[harmonic transition-state theory on rev-vdW-DF2] c-[C(CH)CHCHCHCH]* + O* → c-[C(C)CHCHCHCH]* + OH* on Rh(211) (remark: this method missed its lab check on barriers): log10(kf/s⁻¹) at 200 °C, per site at unit coverages = 5.5, log10(kf/s⁻¹) at 300 °C, per site at unit coverages = 6.8, log10(kf/s⁻¹) at 400 °C, per site at unit coverages = 7.7, log10 of the reverse rate constant in s⁻¹ at 300 °C, per site at unit coverages = 2.3
[DFT-PBEsol] pristine Si(001)(2×1), band of the rock of PH2 bonded to Si (one mode per cell) at the reacting site after the step PH3(g) → PH2* + H* (at the two atoms of one dimer (bare Si and bare Si)), 2.4 nm² cell (remark: not checked against measurements; the product may have lower forms): infrared intensity per cell for polarization perpendicular to the surface = 2.4 km/mol
[RPBE on rescaled r2SCAN geometries] additional C atom in a-Ta4N5, in one cell, at the most stable site, with nearby atoms Ta 2.08, Ta 2.13, Ta 2.13, Ta 2.19, Ta 2.32 Å away, without zero-point energy (remark: not checked against measurements; a learned potential made the glass): solution energy at the most stable site (per atom, from diamond) = 0.34 eV
[PBE0-D3(BJ)//ωB97X-D3(BJ)] gaseous MoF(OH)⁺, quartet, cation of: fluoro(hydroxo)molybdenum (remark: the doublet is spin-contaminated, so the true gap may differ much): electronic spin-state splitting E_doublet − E_quartet = 0.48 eV